Nb2N (space group P-31m, trigonal), gallium interstitial | PBEsol on r²SCAN geometries (remark: not checked against measurements; it pushes an atom of N off its site) | solution energy (against bulk Ga) 4.46 eV
pristine Cu2O(111), C atom (in CH3; bonded to 3 H, and to Cu of the surface) of reacted Hf(MeCp)2Me(OMe) (split into C13H17HfO (on O) and CH3 (on Cu)), coverage 0.81 per nm² | r²SCAN ΔSCF on r²SCAN+rVV10 geometries (remark: not checked against measurements; another termination may be more stable; the surface is metastable, as it has a lower form; includes a rearrangement of the slab; other products may be lower) | core-level C 1s binding-energy shift (relative to C bonded to 3 H and Hf in gaseous Hf(MeCp)2Me(OMe)) -0.23 eV | initial-state part of the C 1s shift (relative to C bonded to 3 H and Hf in gaseous Hf(MeCp)2Me(OMe)) 1.41 eV | final-state (screening) part of the C 1s shift (relative to C bonded to 3 H and Hf in gaseous Hf(MeCp)2Me(OMe)) -1.64 eV
polar Pca2₁ orthorhombic ZrO2, (011) film at -1% biaxial strain, uniform polarization reversal with the polar and spacer layers swapping roles | LDA (remark: the same calculation in r2SCAN+rVV10 missed its lab check; real films switch at far lower fields) | intrinsic coercive field from the path's steepest slope (forward) 10.1 MV/cm | intrinsic coercive field from the path's steepest slope (backward) 10.1 MV/cm
amorphous In-Ga-Zn oxide (In:Ga:Zn = 1:4:1), In atom (bonded to 6 O at 2.15 to 2.28 Å), defect-free, quenched sample 4 | r²SCAN with semicore states (remark: such values missed their lab check, which had only other elements; a learned potential made the glass) | quadrupole coupling C_Q of ¹¹⁵In 89 MHz
single Sn atom adsorbed on clean TiN(111) with Ti as the outermost layer | rev-vdW-DF2 (remark: the program warned about an electronic state) | distance to the nearest Ti atom (at the easiest hop's saddle) 2.78 Å | height above the clean surface's outermost atom (at the easiest hop's saddle) 2.29 Å | Bader charge (at the easiest hop's saddle) -0.59 e | magnitude of its Hirshfeld spin moment (at the easiest hop's saddle) 0.07 μB
a-In–Ga–Zn–O with cation ratio In:Ga:Zn = 1:3:2, Zn atom (bonded to 4 O; 3.36 Å from the defect) at interstitial H (charge -1; as a hydroxyl; nearest metals Zn at 2.4 Å, Ga at 2.4 Å, In at 2.7 Å, Zn at 2.8 Å and Zn at 2.8 Å) | HSE06 on r²SCAN geometries (remark: such values missed their lab check; a learned potential made the glass; metals trap two of the electrons, and in HSE06 such forms are almost never as stable as charge +1) | quadrupole coupling C_Q of ⁶⁷Zn 16.7 MHz
AlN(10-10) with all outermost Al and N atoms singly capped by F and H respectively, etch step *NH + HI(g) → I (on 1 Al) + *NH-H (HI splitting its H-I bond), 0.93 nm² cell | RPBE//r²SCAN+rVV10 (remark: not checked against measurements) | activation barrier (from the adsorbed state) 2.69 eV | transition-state energy (relative to the separated reactants) 2.75 eV | reverse barrier 0.14 eV | overall barrier (largest rise from any state to a later one) 2.75 eV
amorphous In-Ga-Zn oxide (In:Ga:Zn = 10:1:1), In atom (bonded to 6 O; to 7 O without the defect; 2.38 Å from the defect) at an O vacancy (charge +2; the missing O was bonded to 2 In and 1 Ga; nearest metals Ga at 1.3 Å, In at 2.4 Å, In at 2.5 Å, Zn at 2.9 Å and In at 3.3 Å) | r2SCAN (remark: not checked against measurements; a learned potential made the glass; includes a lasting rearrangement of the glass; without the cell's charged background, about 0.2 eV higher per unit of positive charge; with the core hole its sign may differ) | initial-state In 1s binding-energy shift (relative to its element's mean in the defect-free film) 0.03 eV | initial-state In 1s binding-energy shift (relative to the same atom without the defect) 0.20 eV
transfer of one chlorine atom from CoCl2* to the surface, leaving CoCl*, on CoAl(110) (Al/Co-terminated, 6.6 preadsorbed CH3/nm²), 0.91 nm² cell | harmonic transition-state theory on optB88-vdW//rev-vdW-DF2 (remark: the same calculation in rev-vdW-DF2 missed its lab check on clean surfaces' barriers; the layer rearranges into a higher form than its reference, and a lower one may exist) | log10 of the forward rate constant in s⁻¹ (200 °C) 6.1 | log10 of the forward rate constant in s⁻¹ (300 °C) 7.2 | log10 of the forward rate constant in s⁻¹ (400 °C) 8.0
gaseous Ti(NEt2)2, name: bis(diethylamido)titanium | binary-encounter-Bethe (BEB) theory on G0W0 levels//ωB97X-D3(BJ) (remark: not checked against measurements) | electron-impact ionization rate coefficient (Maxwellian electrons, kT = 2 eV) 2.2e-15 m³/s | electron-impact ionization rate coefficient (Maxwellian electrons, kT = 3 eV) 1.2e-14 m³/s | electron-impact ionization rate coefficient (Maxwellian electrons, kT = 5 eV) 5.8e-14 m³/s | electron-impact ionization rate coefficient (Maxwellian electrons, kT = 10 eV) 2.6e-13 m³/s
m-ZrO2 (-111) slab in vacuum (P21/c, 6 cation layers), with 2 H2O taken up on each face, doped with 1 Sr for Zr and 1 O vacancy per 44 Å² cell, dopants in the outermost cation layer | LDA on r²SCAN+rVV10 geometries (remark: not checked against measurements; includes a lasting rearrangement of the host) | solution energy (taking up rock-salt SrO and giving off monoclinic ZrO2) -0.639 eV per Sr
hexagonal GaN, sulfur-vacancy pair (S_N–V_Ga), charge -1, C1 but nearly Cs symmetry, local vibrational mode: the 3rd highest of 4, in a phonon gap | r2SCAN (remark: its lab check passed, but had no case like this) | isotope shift of the harmonic wavenumber (³⁴S in place of ³²S at the defect's S) -6.8 cm-1
amorphous Si2N2O surface with 1.7 NH2/nm², 3.4 OH/nm² and 3.4 NH/nm², etch step (*NH)2(*O)SiF + HF(g) + H2O(g) → (*NH)2SiF2 + *OH + H2O(g) (HF breaking the Si-O back bond, with H2O as the proton's relay), at the Si that starts bonded to F at 1.59, O at 1.64, N at 1.69 and N at 1.71 Å, whose 1.64 Å bond breaks, 1.18 nm² cell | RPBE//r²SCAN+rVV10 (remark: r2SCAN+rVV10 missed its lab check on barriers; a lower path may exist; a proton is already shared or passed in the adsorbed state; its edge-sharing tetrahedra may be unusually reactive; one patch of a glass that a learned potential made; one site of one small amorphous model; the surface is metastable, as it has a lower form) | activation barrier (from the adsorbed state) 2.57 eV
ZnMgO2 (space group Pmc21, orthorhombic), magnesium-site ruthenium, an ordered alloy | r2SCAN (remark: the spin is unsure) | unpaired electrons (charge +3) 1 | unpaired electrons (charge +2) 0.0 | unpaired electrons (charge +1) 5 | unpaired electrons (charge 0) 4 | local moment on the Ru atom (charge +3, in its PAW sphere) 0.69 μB | local moment on the Ru atom (charge +1, in its PAW sphere) 3.69 μB
PF adsorbed on Mo/Si-terminated tetragonal MoSi2(110) | RPBE//rev-vdW-DF2 (remark: the same calculation in rev-vdW-DF2 missed its lab check) | formation energy (against HF(g), PH3(g) and H2(g)) -0.89 eV
C-type Y2O3, aluminum-aluminum pair (Al_Y–Al_Y), charge +1, spin 1/2, on the Y site with 6 O at a mean 2.28 Å and the Y site with 6 O at a mean 2.28 Å, about C1 symmetry, nucleus: Al with 5 O at 1.85 to 1.97 Å, part of the defect, 1.97 Å from the atom with the most spin | HSE06 (remark: a lower, rearranged state exists; the isotropic part lacks core polarization) | isotropic ²⁷Al hyperfine coupling a -21.7 MHz | axial ²⁷Al hyperfine coupling b (A∥ = a + 2b) 0.89 MHz
GeH(SiH3)(OH)–SiH3 + H2O (aqueous Ge–Si cleavage assisted by NH3, SiGe cluster model), 3 further explicit waters, etchant at 1 mol/L, associative path | ωB97M-V/SMD//B3LYP-D4 (remark: this method missed its lab check; ωB97M-V's barriers for Ge and SiGe are far above those from measured etch rates) | gas-phase electronic part of the Gibbs energy barrier at 25 °C 120.8 kJ/mol | continuum solvation part of the Gibbs energy barrier at 25 °C -48.8 kJ/mol | zero-point part of the Gibbs energy barrier at 25 °C -3.5 kJ/mol | thermal enthalpy part of the Gibbs energy barrier at 25 °C -2.3 kJ/mol | entropic (-TΔS) part of the Gibbs energy barrier at 25 °C 58.2 kJ/mol
bixbyite In2O3, tin-vacancy pair (Sn_In–V_In), on the In site with 6 O neighbours at a mean 2.18 Å and the In site with 6 O neighbours at a mean 2.19 Å, net spin 2 μB at charge +2 and 1 μB at charge +1 | HISS (remark: such values missed their lab check) | vertical emission energy if radiative (electron capture at charge +2) 1.16 eV
a single Ag adatom on bare MgO(100) | HSE06//r²SCAN+rVV10 (remark: the same calculation in r2SCAN+rVV10 missed its lab check on barriers) | hopping diffusion barrier in the easiest direction 0.138 eV
a-In–Ga–Zn–O with cation ratio In:Ga:Zn = 5:1:6, In atom (with a share of the trapped electrons; neighbours O at 2.06, 2.13 and 2.15 Å; nearest metal In at 2.73 Å; 2.67 Å from the defect) at interstitial H (charge -1; as a hydroxyl; nearest metals Zn at 2.6 Å, In at 2.7 Å, Ga at 2.8 Å, Zn at 2.8 Å and In at 2.8 Å) | r²SCAN ΔSCF (remark: not checked against measurements; a learned potential made the glass; it may ionize in a larger cell; metals trap two of the electrons, and in HSE06 such forms are almost never as stable as charge +1; without the cell's charged background, about 0.2 eV higher per unit of positive charge) | core-level In 3d binding-energy shift (relative to its element's mean in the defect-free film) -0.46 eV
clean GaAs(110), reaction CCl4(g) → CCl3* + Cl* (dissociative adsorption; CCl3 goes to the As atom and Cl to the Ga atom) at two top atoms that face each other across a trough (bare Ga and bare As), 1.35 nm² cell | RPBE//r²SCAN+rVV10 (remark: r2SCAN+rVV10 missed its lab check on barriers; its electronic state is in doubt; the path was followed in a higher electronic state) | activation barrier (from the adsorbed state) 0.56 eV | transition-state energy (relative to the separated reactants) 0.84 eV | reverse barrier 1.12 eV | overall barrier (largest rise from any state to a later one) 0.84 eV
Ga2O3 in the amorphous state, O atom (bonded to 3 Ga; 3.93 Å from the defect) at interstitial H (charge +1; as a hydroxyl; nearest metals Ga at 2.4 Å, Ga at 2.4 Å, Ga at 2.6 Å, Ga at 2.7 Å and Ga at 3.4 Å) | HSE06 on r²SCAN geometries (remark: such values missed their lab check; a learned potential made the glass) | quadrupole coupling C_Q of ¹⁷O 6.00 MHz
first TS for cleaving the Si-O bond of an organosilicate low-k cluster, Si(CH3)2(OH)-OSi(OH)3, by aqueous H2F3⁻, 3 further explicit waters, etchant at 1 mol/L, associative path; at this point: Si-F forms and H transfer | ωB97M-V/SMD//B3LYP-D4 | Si-O Wiberg bond order (bond to the leaving group) 0.53 | intrinsic atomic orbital charge on the central Si 1.69 e | intrinsic atomic orbital charge on the leaving O -0.97 e | Si-F Wiberg bond order (forming bond) 0.21
alpha-Al2O3, calcium-copper pair (Ca_Al–Cu_i), charge +1, spin 1/2, about C1 symmetry, nucleus: Cu with 6 O at 1.86 to 2.03 Å and 2 Al at 2.23 to 2.27 Å, part of the defect and with the most spin | r²SCAN on HSE06 geometries (remark: transition-metal guests' couplings missed their lab check; the orbital term is left out, and may be large) | axial ⁶³Cu hyperfine coupling b (A∥ = a + 2b) 257 MHz